At the rev-vdW-DF2 level, the elementary step *Zn(C2H5) + *PtF6 → *Zn(C2H5)F + *PtF5 on the Pt(111) surface (remark: this method missed its lab check; the path may rise further; a lower minimum lies just before the saddle; only an estimate, as no saddle converged; further bonds break past the saddle; the top lies below the separated reactants or products) shows an energy barrier measured from the isolated adsorbed reactants of -0.28 eV. At the RPBE//rev-vdW-DF2 level, the reaction Rh(acac)(cod)* + O* → Rh(cyclo[CH2CH2CHCHCH2CHCHCH])(acac)* + OH* on Rh(111) precovered with 7.6 O per nm² (1.57 nm² cell, acac: acetylacetonate, cod: 1,5-cyclooctadiene) (remark: the layer rearranges into a higher form than its reference, and a lower one may exist; the layer has a lower arrangement that the search missed; the search may have missed a lower arrangement of the layer) shows an energy barrier measured from the isolated adsorbed reactants of 2.11 eV. According to rev-vdW-DF2, the reaction Mo(CH2CHCH2)Cp(CO)2* + H* → Mo(CH2CHCH2)(CO)2* + CpH* on Mo(321) (remark: this method missed its lab check; an adsorbate's ring lies on the surface, and has nearly left its metal; the barrier may be far too high, as the path may not begin at the reactant's lowest pose; only an estimate, as no saddle converged) has an energy barrier measured from the isolated adsorbed reactants of 1.22 eV. According to rev-vdW-DF2, the elementary step AlH(CH3)2Cl* + NiCl* → Al(CH3)2Cl* + NiHCl* on Al-terminated NiAl(100) (remark: this method missed its lab check; a bond is so stretched that an adsorbate may be little more than its pieces; further bonds break past the saddle) has an energy barrier measured from the isolated adsorbed reactants of 0.77 eV. At the rev-vdW-DF2 level, the ALD surface step H2* + F* → HF* + H* on Ir(211) with 14.6 nm⁻² of preadsorbed F (surface cell area 1.09 nm²) (remark: this method missed its lab check on clean surfaces' barriers; the layer rearranges into a higher form than its reference, and a lower one may exist; the layer has a lower arrangement that the search missed; a lower minimum lies just before the saddle; the top lies below the separated reactants or products) shows an energy barrier measured from the isolated adsorbed reactants of -0.01 eV. At the RPBE//rev-vdW-DF2 level, the reaction Ru(CH2CHCHCH2)(PhEt)* + O* → Ru(CH2CHCHCH)(PhEt)* + OH* on Ru(10-15) precovered with 5.9 O per nm² (1.69 nm² cell, PhEt: ethylbenzene) (remark: the layer rearranges into a higher form than its reference, and a lower one may exist; the search may have missed a lower arrangement of the layer) shows an energy barrier measured from the isolated adsorbed reactants of 1.54 eV. At the r2SCAN+rVV10//rev-vdW-DF2 level, H transfer from CH3CH2OH* to Me-amd* to form HMe-amd* and CH3CH2O* on Co(0001) (HMe-amd: N,N'-dimethylacetamidine, Me-amd: N,N'-dimethylacetamidinate) (remark: the same calculation in rev-vdW-DF2 missed its lab check) shows an energy barrier measured from the isolated adsorbed reactants of 0.15 eV. According to optB88-vdW//rev-vdW-DF2, the reaction MoF5* + Si* → MoF4* + SiF* on Si-terminated Mo5Si3(110) (remark: the same calculation in rev-vdW-DF2 missed its lab check; a much lower path may exist) has an energy barrier measured from the isolated adsorbed reactants of 1.20 eV. At the optB88-vdW//rev-vdW-DF2 level, the reaction ZrF4* + AlH3* → AlH3F* + ZrF3* on Al-terminated D023-ZrAl3(110) (remark: the same calculation in rev-vdW-DF2 missed its lab check) shows an energy barrier measured from the isolated adsorbed reactants of 1.31 eV. At the r2SCAN+rVV10//rev-vdW-DF2 level, the reaction WOCl4* + H* → WOCl3* + HCl* on Si-terminated tetragonal WSi2(112) precovered with 7.2 H per nm² (1.24 nm² cell) (remark: the same calculation in rev-vdW-DF2 missed its lab check on clean surfaces' barriers; the layer rearranges into a higher form than its reference, and a lower one may exist; the barrier may be too high, as the path starts above the reactants' lowest state; the barrier may be too low, as DFT didn't follow the whole path; DFT didn't follow the whole path; further bonds break past the saddle) shows an energy barrier measured from the isolated adsorbed reactants of 2.21 eV. According to RPBE//rev-vdW-DF2, the reaction SiCH3* + H* → CH4* + Si* on Ni/Si-terminated NiSi(010) (axes b < a < c) has an energy barrier measured from the isolated adsorbed reactants of 2.00 eV. According to optB88-vdW//rev-vdW-DF2, NH3* + O* → NH2* + OH* on the Si-terminated HfSi(210) surface (b < c < a) (remark: the same calculation in rev-vdW-DF2 missed its lab check) has an energy barrier measured from the isolated adsorbed reactants of 1.37 eV. At the r2SCAN+rVV10//rev-vdW-DF2 level, the reaction Ti(CH3)Cl3* + Si* → Ti(CH3)Cl2* + SiCl* on Si-terminated C54-TiSi2(111) precovered with 8.8 Si per nm² (surface cell area 1.36 nm²) (remark: the same calculation in rev-vdW-DF2 missed its lab check on clean surfaces' barriers; the barrier may be too low, as DFT didn't follow the whole path; DFT didn't follow the whole path) shows an energy barrier measured from the isolated adsorbed reactants of 0.29 eV. According to RPBE//rev-vdW-DF2, the reaction HfCp2Cl2* + H* → HfCp2Cl* + HCl* on Hf/N-terminated HfN(100) (remark: only an estimate, as no saddle converged; a reactant or product has no intact minimum) has an energy barrier measured from the isolated adsorbed reactants of 2.53 eV. According to RPBE//rev-vdW-DF2, the elementary step *Al(CH3)3 + *NiCl2 → *Al(CH3)3Cl + *NiCl on the Ni(111) surface (remark: only an estimate, as no saddle converged) has an energy barrier measured from the isolated adsorbed reactants of 0.68 eV. According to optB88-vdW//rev-vdW-DF2, the reaction H2* + Cl* → HCl* + H* on Al/Cu-terminated η2-CuAl(001) (axes b < c < a) (remark: the same calculation in rev-vdW-DF2 missed its lab check) has an energy barrier measured from the isolated adsorbed reactants of 1.88 eV. According to optB88-vdW//rev-vdW-DF2, the reaction MoF6* + H* → MoF5* + HF* on Si-terminated tetragonal MoSi2(112) precovered with 7.3 H per nm² (1.24 nm² cell) (remark: the same calculation in rev-vdW-DF2 missed its lab check on clean surfaces' barriers; the layer rearranges into a higher form than its reference, and a lower one may exist; a ligand has nearly left the adsorbed molecule; a lower path, on which other bonds change too, may exist) has an energy barrier measured from the isolated adsorbed reactants of 2.64 eV. At the r2SCAN+rVV10//rev-vdW-DF2 level, SiH4* + Br* → SiH3* + HBr* at the Si-terminated (110) facet of Mo3Si with 7.4 Br per nm² already preadsorbed (surface cell area 1.35 nm²) (remark: the same calculation in rev-vdW-DF2 missed its lab check on clean surfaces' barriers; the barrier may be too high, as the path starts above the reactants' lowest state; the layer rearranges into a higher form than its reference, and a lower one may exist; only an estimate, as no saddle converged) shows an energy barrier measured from the isolated adsorbed reactants of 3.53 eV. According to RPBE//rev-vdW-DF2, the reaction TiCp2(NH)* + H* → TiCp(NH)* + CpH* on N/Ti-terminated TiN(100) (remark: only an estimate, as no saddle converged) has an energy barrier measured from the isolated adsorbed reactants of 0.16 eV. At the rev-vdW-DF2 level, the reaction Cu(Me-amd)* + H* → Cu* + HMe-amd* on Al-terminated θ-CuAl2(001) precovered with 16.4 H per nm² (1.46 nm² cell, HMe-amd: N,N'-dimethylacetamidine, Me-amd: N,N'-dimethylacetamidinate) (remark: this method missed its lab check on clean surfaces' barriers; the surface itself rearranges; the layer rearranges into a higher form than its reference, and a lower one may exist; an adsorbed state may be short-lived; it may split as it lands; the barrier may be too high, as the path starts above the reactants' lowest state; the search may have missed a lower arrangement of the layer; may include a further rebuilding of the surface; a lower path, on which other bonds change too, may exist; the barrier may be too low, as DFT didn't follow the whole path; DFT didn't follow the whole path) shows an energy barrier measured from the isolated adsorbed reactants of 2.47 eV. At the rev-vdW-DF2 level, the RuCl4* + AlH2* → AlH2Cl* + RuCl3* step on the (110) surface of RuAl with mixed Al/Ru termination (remark: this method missed its lab check; further bonds break past the saddle) shows an energy barrier measured from the isolated adsorbed reactants of 0.81 eV.